First-principles data

Crystal	System	Theory	Length of the new Si-N bond in the product [Å]
β-Si3N4(0001) functionalized with 6.0 NH2 and 6.0 NH per square nanometer	reaction N-H* + SiMe4 → N-SiMe3* + CH4 (first ligand exchange), 1.50 nm² supercell	r2SCAN+rVV10	1.72
TiN(111), with a full layer of NH in the places of the next N	reaction N-H* + SiH3(NiPr2) → N-SiH3* + HNiPr2 (first ligand exchange), 0.93 nm² cell	r2SCAN+rVV10	1.70